When Bi2ScNaO6 in R3, no. 146 (-3% (0001) biaxial strain) is calculated with r²SCAN, the static dielectric constant is 20.4.
When SnSi2CGe2 in Imm2 is calculated with optB88-vdW (remark: without LO-TO splitting), the highest zone-center phonon frequency is 502 cm⁻¹.
When AlGa4As3Sb2 in R3m, no. 160 (+1.2% (10-10) biaxial strain) is calculated with PET-OMAD-S+D3(BJ) (machine-learned potential), the energy relative to the unstrained cell is 2.554 meV/atom and the mean in-plane stress, positive in tension is 1.401 GPa.
We ran HSE on chalcopyrite CdGeAs2 and found that its volume is 25.3 Å³ per atom.
When CuCo3 in P4/mmm, no. 123 is calculated with r²SCAN, the density is 9.058 g/cm³, the mean distance to the nearest neighbour is 2.466 Å, the lattice constant a is 2.491 Å, the lattice constant c is 7.099 Å and the mean distance from the Co site to its 12 nearest neighbours is 2.488 Å.
When Mg4Te3Se in Pmm2, no. 25 is calculated with OFR2, the formation energy is -1.01 eV per atom.
We ran optB88-vdW on LaNaOS in P4/nmm and found that its elastic constant C13 is 37.23 GPa, its elastic constant C33 is 92.77 GPa, its elastic constant C44 is 27.16 GPa, its Poisson's ratio (Hill average) is 0.270, its longitudinal speed of sound in a polycrystal is 4.995 km/s and its transverse speed of sound in a polycrystal is 2.806 km/s.
We ran r2SCAN+rVV10 on Mg3VO4 in P2/c (remark: doubtful) and found that its hole mass (harmonic mean over directions) is 3.815 m_e.
When Al2CoRu in Fm-3m, no. 225 is calculated with LDA, the volume is 12.0 Å³ per atom.
We ran GGA-PBEsol on AgNb5 in Cmmm, no. 65 ([100] axis strained by +3%, remaining dimensions unchanged) and found that its lowest optical phonon at the zone centre (negative if imaginary) is 89.29 cm⁻¹.
When CaSrN4 in C2, no. 5 (uniaxial [010] strain of -1%) is calculated with GGA-PBEsol, the lowest optical phonon at the zone centre (negative if imaginary) is 142.3 cm⁻¹.
When In6Cd3Hf2La in C2/m, no. 12 (using the LaHf2Zn3In6 cell parameters) is calculated with GGA-PBEsol (remark: without LO-TO splitting), the highest zone-center phonon frequency is 210 cm⁻¹.
We ran OFR2 on Mo2Ta2S7Se in P3m1, no. 156 and found that its theoretical band gap is 0.00 eV.
We ran r²SCAN on Cu4S3O in I-42m, no. 121 and found that its density is 4.829 g/cm³, its mean distance to the nearest neighbour is 2.101 Å, its lattice constant a is 4.642 Å, its lattice constant c is 11.69 Å, its mean distance from O to its 4 nearest neighbours is 2.018 Å and its mean distance from S to its 4 nearest neighbours is 2.265 Å.
When AlIn2P2As in I-4m2, no. 119 (under an applied pressure of 1 GPa) is calculated with DD-RSH-CAM, the theoretical band gap is 1.69 eV.
We ran HSE on GaAlIn2S4 in I-42m, no. 121 (using the In2AlGaSe4 cell parameters) and found that its lowest optical phonon at the zone centre (negative if imaginary) is -39.53 cm⁻¹.
When MgYScAl in F-43m is calculated with GGA-PBEsol, the lowest optical phonon at the zone centre (negative if imaginary) is 184.7 cm⁻¹, the electron-phonon coupling constant λ is 0.198 and the electrons' mean free path at 300 K is 7.212 nm.
In experiments on Ru2MnSb (Fm-3m), a = 6.201 Å (L21, 298 K). We ran r²SCAN on Heusler Ru2MnSb and found that its density is 10.54 g/cm³, its mean distance to the nearest neighbour is 2.687 Å, its lattice constant a is 6.204 Å and its mean distance from the Ru site to its 8 nearest neighbours is 2.687 Å.
When YNbSe4 in C2/c (-2% biaxial strain in the (010) plane) is calculated with PET-MAD-S 1.6 (machine-learned potential), the volume is 24.4 Å³ per atom.
We ran GGA-PBEsol on WLaO4 in Cmmm, no. 65 and found that its bulk modulus is 173 GPa.
When W2Co2TiHf in Imm2, no. 44 is calculated with GGA-PBEsol, the density of states within about 0.2 eV of the Fermi level is 1.239 states/eV per atom, the shear modulus (Hill average) is 80.81 GPa, the Young's modulus (Hill average) is 216.2 GPa, the Poisson's ratio (Hill average) is 0.338, the longitudinal speed of sound in a polycrystal is 4.991 km/s and the transverse speed of sound in a polycrystal is 2.472 km/s.
We ran SevenNet-l3i5 (machine-learned potential) on SnAlAuS4 in I-4, no. 82 and found that its formation energy is -0.48 eV per atom.
When BiNaRbKF6 in F-43m, no. 216 is calculated with PBEsol+D3(BJ)-ATM (remark: without LO-TO splitting), the highest zone-center phonon frequency is 491 cm⁻¹.
We ran GGA-PBEsol on Ag3Pd in I4/mmm, no. 139 and found that its volume is 16.0 Å³ per atom.